compound & symmetry & system & functional & remark & result \\
\hline
LaSb2 & Cmce & -1.2% biaxial strain in the (001) plane & PET-OMat-S (machine-learned potential) & - & E_strained − E_unstrained 3.155 meV/atom; mean in-plane stress σ∥ (positive = tensile) -1.401 GPa \\
Os4GeSi3 & R3, no. 146 & (11-20)-plane biaxial strain: -1.5% & mBJ & doubtful & harmonic average of the effective mass of holes over crystal directions 1.125 m0 \\
Li2Ag4ZnPb & R-3m, no. 166 & under biaxial strain of -3.6% in the (0001) plane, other dimensions fixed & RPBE+D3+SOC & - & N(E) within ~0.2 eV of EF 0.270 states/eV per atom \\
TiCoCu2Al2 & Amm2, no. 38 & - & PBEsol & doubtful: it includes the strain energy of another functional's geometry & ΔEf -0.3 eV atom⁻¹ \\
Ti3Cu & Pm-3n & - & r2SCAN & - & crystal density 5.575 g/cm³; average nearest-neighbor distance 2.563 Å; unit-cell parameter a 4.979 Å; average Cu-site bond length (12 nearest neighbors) 2.783 Å \\
AgAu2N & P4/mmm, no. 123 & - & PBEsol & without LO-TO splitting & ω_max(Γ) 512 cm⁻¹ \\
RbKAu2 & Fm-3m & at 2 GPa & PBEsol & - & unit-cell parameter a 7.685 Å; crystal density 7.589 g/cm³; average nearest-neighbor distance 3.328 Å \\
Na5MnO5 & C2/c, no. 15 & FM state & PBEsol & - & volume 13 Å³ per atom \\
Lu2CdSe4 & Fd-3m, no. 227 & (110)-plane biaxial strain: +0.5% & PBE & - & average electron effective mass 0.13 m0 \\
Mg2PBr & P3m1 & -2.4% biaxial strain in the (0001) plane & SevenNet-l3i5 (machine-learned potential) & - & lowest zone-centre optic mode frequency (negative when imaginary) 73.28 cm⁻¹ \\
MgY2O4 & I4/mmm, no. 139 & - & PBEsol & - & calculated band gap Eg 3.1 eV \\
2H-YCuO2 & P63/mmc, no. 194 & P = 3 GPa & LDA & doubtful & harmonic average of the effective mass of holes over crystal directions 1.886 m0 \\